DFT results

MgScPd4Ga2 in R-3m, neutral Sc vacancy, 32-atom cell / r2SCAN / average nearest-neighbor outward relaxation at the defect site -0.096 angstrom / maximum change in position of a host atom 0.101 angstrom
MnNi2Al4 in R-3m, neutral Mn vacancy (V_{Mn}), 28-atom simulation cell / r2SCAN / average nearest-neighbor outward relaxation at the defect site -0.051 angstrom / maximum change in position of a host atom 0.162 angstrom
CaYSe2F in P4/nmm, neutral F vacancy (V_{F}), 30-atom simulation cell / r2SCAN / average nearest-neighbor outward relaxation at the defect site 0.255 angstrom / maximum change in position of a host atom 0.259 angstrom
BaTi5O11 in P21/c, neutral Ti vacancy (V_{Ti}) (site 3 of 5), 68-atom simulation cell / r2SCAN / average nearest-neighbor outward relaxation at the defect site 0.139 angstrom / maximum change in position of a host atom 0.455 angstrom